First-principles data

- Na1 Si1 Y1 (No. 63): r²SCAN+rVV10 formation energy per atom -0.41 eV atom⁻¹
- Ge1 Si1 Th1 (No. 119), ISPIN = 1: r²SCAN+rVV10 formation energy per atom -0.58 eV atom⁻¹